Computed values

- F5 Sr1 Ti1 (C2/c, no. 15): r²SCAN+U main component V_zz of the EFG tensor at Sr -5.24 ×10²¹ V/m², electric field gradient asymmetry η at the strontium nucleus 0.30, magnitude of C_Q(Sr) 38.6 MHz, highest pure quadrupole resonance frequency of strontium 6.39 MHz, main component V_zz of the EFG tensor at Ti -3.81 ×10²¹ V/m², electric field gradient asymmetry η at the titanium nucleus 0.21
- Cl6 Li1 Na1 Pb2 (R3, no. 146): r²SCAN+rVV10 main component V_zz of the EFG tensor at Na 0.23 ×10²¹ V/m², electric field gradient asymmetry η at the sodium nucleus 0.00, magnitude of C_Q(Na) 0.574 MHz, highest pure quadrupole resonance frequency of sodium 0.287 MHz, main component V_zz of the EFG tensor at Li 0.019 ×10²¹ V/m², electric field gradient asymmetry η at the lithium nucleus 0.00
- Na2CoS2 (Ibam): r2SCAN main component V_zz of the EFG tensor at Na -0.74 ×10²¹ V/m², electric field gradient asymmetry η at the sodium nucleus 0.51, magnitude of C_Q(Na) 1.86 MHz, highest pure quadrupole resonance frequency of sodium 0.967 MHz, main component V_zz of the EFG tensor at Co 1.11 ×10²¹ V/m², electric field gradient asymmetry η at the cobalt nucleus 0.09
- Ag2 S1 Se2 Te1 (Cmc2_1, no. 36): r²SCAN+rVV10 main component V_zz of the EFG tensor at Ag 7.50 ×10²¹ V/m², electric field gradient asymmetry η at the silver nucleus 0.66, main component V_zz of the EFG tensor at Te -37.8 ×10²¹ V/m², electric field gradient asymmetry η at the tellurium nucleus 0.11, main component V_zz of the EFG tensor at Se 38.6 ×10²¹ V/m², electric field gradient asymmetry η at the selenium nucleus 0.07
- CdVCl4 (C2/m): r²SCAN+U+rVV10 main component V_zz of the EFG tensor at Cd 2.83 ×10²¹ V/m², electric field gradient asymmetry η at the cadmium nucleus 0.61, main component V_zz of the EFG tensor at V -0.42 ×10²¹ V/m², electric field gradient asymmetry η at the vanadium nucleus 0.53, magnitude of C_Q(V) 0.526 MHz, highest pure quadrupole resonance frequency of vanadium 0.109 MHz
- B2 Cl8 K1 Tl1 (R-3, no. 148): r²SCAN+rVV10 main component V_zz of the EFG tensor at K -0.08 ×10²¹ V/m², electric field gradient asymmetry η at the potassium nucleus 0.00, magnitude of C_Q(K) 0.116 MHz, highest pure quadrupole resonance frequency of potassium 0.058 MHz, main component V_zz of the EFG tensor at Tl -5.34 ×10²¹ V/m², electric field gradient asymmetry η at the thallium nucleus 0.00
- Ca2 S1 Sn1 (R-3m, no. 166): r²SCAN+rVV10 main component V_zz of the EFG tensor at Ca -0.92 ×10²¹ V/m², electric field gradient asymmetry η at the calcium nucleus 0.00, magnitude of C_Q(Ca) 0.903 MHz, highest pure quadrupole resonance frequency of calcium 0.193 MHz, main component V_zz of the EFG tensor at Sn -41.9 ×10²¹ V/m², electric field gradient asymmetry η at the tin nucleus 0.00
- In4 Mg5 Sn1 (P4/mmm, no. 123): r2SCAN main component V_zz of the EFG tensor at Sn -9.86 ×10²¹ V/m², electric field gradient asymmetry η at the tin nucleus 0.00
- Al3 As2 Cu1 Se2 (P-4m2, no. 115): r2SCAN main component V_zz of the EFG tensor at Cu -1.28 ×10²¹ V/m², electric field gradient asymmetry η at the copper nucleus 0.00, magnitude of C_Q(Cu) 6.82 MHz, highest pure quadrupole resonance frequency of copper 3.41 MHz, main component V_zz of the EFG tensor at As 0.64 ×10²¹ V/m², electric field gradient asymmetry η at the arsenic nucleus 0.86
- Fe25 Mo4 (I-43m, no. 217): r2SCAN main component V_zz of the EFG tensor at Mo 1.41 ×10²¹ V/m², electric field gradient asymmetry η at the molybdenum nucleus 0.00, magnitude of C_Q(Mo) 0.753 MHz, highest pure quadrupole resonance frequency of molybdenum 0.226 MHz
- Al1 Ce1 Cu4 (Cmmm, no. 65): r2SCAN main component V_zz of the EFG tensor at Al -0.42 ×10²¹ V/m², electric field gradient asymmetry η at the aluminum nucleus 0.80, magnitude of C_Q(Al) 1.49 MHz, highest pure quadrupole resonance frequency of aluminum 0.407 MHz
- Ba1 Co2 Si2 (I4/mmm, no. 139): r2SCAN main component V_zz of the EFG tensor at Ba -13.2 ×10²¹ V/m², electric field gradient asymmetry η at the barium nucleus 0.00, magnitude of C_Q(Ba) 75.5 MHz, highest pure quadrupole resonance frequency of barium 37.7 MHz, main component V_zz of the EFG tensor at Co -2.59 ×10²¹ V/m², electric field gradient asymmetry η at the cobalt nucleus 0.00
- Au1 P2 Pd7 (I4/mmm, no. 139): r2SCAN main component V_zz of the EFG tensor at P 0.22 ×10²¹ V/m², electric field gradient asymmetry η at the phosphorus nucleus 0.00
- Hf1 K2 Mg1 Se4 (P2/m, no. 10): r²SCAN+rVV10 main component V_zz of the EFG tensor at Mg 0.69 ×10²¹ V/m², electric field gradient asymmetry η at the magnesium nucleus 0.10, magnitude of C_Q(Mg) 3.31 MHz, highest pure quadrupole resonance frequency of magnesium 0.990 MHz, main component V_zz of the EFG tensor at Hf -12.3 ×10²¹ V/m², electric field gradient asymmetry η at the hafnium nucleus 0.05
- MgAu8In2 (Immm): r2SCAN main component V_zz of the EFG tensor at Mg 0.35 ×10²¹ V/m², electric field gradient asymmetry η at the magnesium nucleus 0.32, magnitude of C_Q(Mg) 1.67 MHz, highest pure quadrupole resonance frequency of magnesium 0.493 MHz, main component V_zz of the EFG tensor at In -7.18 ×10²¹ V/m², electric field gradient asymmetry η at the indium nucleus 0.15
- Bi2 O10 S1 Te2 (C2/c, no. 15): r2SCAN main component V_zz of the EFG tensor at Bi -36.7 ×10²¹ V/m², electric field gradient asymmetry η at the bismuth nucleus 0.28, magnitude of C_Q(Bi) 375 MHz, highest pure quadrupole resonance frequency of bismuth 62.0 MHz, main component V_zz of the EFG tensor at Te -49.6 ×10²¹ V/m², electric field gradient asymmetry η at the tellurium nucleus 0.18